DFT results

With HSEsol, we obtain for Pb2ZrTiO6 (Pmm2) (P = 5 GPa) (remark: doubtful: the result may have an error that comes from the set-up or the analysis) a theoretical band gap of 3.36 eV. Calculations on InSb with PBEsol yield an empirically estimated Vickers hardness of 3.164 GPa, a vL (polycrystal) of 3.537 km s⁻¹, a polycrystalline shear wave velocity of 1.915 km s⁻¹ and a θD^el of 195.7 K. In experiments on it, the Knoop hardness is 223 kgf/mm² (zincblende, 300 K), the longitudinal speed of sound is 3.59 km/s (293 K), the transverse speed of sound is 1.91 km/s (293 K) and the Debye temperature is 200 K (zincblende, from elastic constants).